With PET-MAD-S 1.6 (machine-learned potential), we obtain for the (100) surface of ZrBrCl (P4/nmm) (11.6 Å film) a surface energy γ of -0.48 J/m².
With PBEsol, we obtain for the (010) surface of InGa4As3Sb2 (Cm) (4.2 Å film) a surface energy γ of 0.48 J/m².
Calculations on the (1 1 0) face of β-cobalt metal (6.1 Å slab) with CHGNet 0.3.0 (machine-learned potential) yield a surface energy γ of 1.76 J/m². Experimentally, Co (Fm-3m) has a mean surface energy of 2.282 J/m² (high temperature, near melting point).
With PBEsol, we obtain for the (11-20) face of rhombohedral HgMgSeTe (R3m, no. 160) (11.1 Å slab) a surface energy γ of 0.27 J/m².
With vdW-DF-C09, we obtain for the (11-20) surface of Li4AgCuSb2 (R3m) (11.5 Å film) (remark: doubtful: it includes the strain energy of another functional's geometry) a surface energy γ of 0.80 J/m².
With PBEsol, we obtain for the (1 1 0) face of cubic MnCo (Pm-3m, no. 221) (9.9 Å slab) a surface energy γ of 2.77 J/m².
Calculations on the (10-10) face of rhombohedral Li6SbAs (R-3m, no. 166) (6.5 Å slab) with vdW-DF-C09 (remark: doubtful: it includes the strain energy of another functional's geometry) yield a surface energy γ of 0.95 J/m².
With r2SCAN+D3(BJ)-ATM, we obtain for the (001) surface of HfTiN2 (Pmmn) (5.3 Å film) a surface energy γ of 2.67 J/m².
Calculations on the (1 1 0) face of tetragonal MnCoFe2 (P4/mmm, no. 123) (5.9 Å slab) with PBEsol yield a surface energy γ of 2.98 J/m².
With r²SCAN, we obtain for the (0 0 1) face of cubic lanthanum dodecaboride (Fm-3m, no. 225) (7.6 Å slab) (remark: doubtful: it includes the strain energy of another functional's geometry) a surface energy γ of 3.45 J/m².
With SCAN, we obtain for the (11-20) face of rhombohedral Cd5STe4 (R3m, no. 160) (4.6 Å slab) (remark: doubtful: it includes the strain energy of another functional's geometry) a surface energy γ of 0.22 J/m².
With PBEsol, we obtain for the (11-20) face of trigonal AlInN2 (P3m1, no. 156) (8.3 Å slab) a surface energy γ of 1.49 J/m².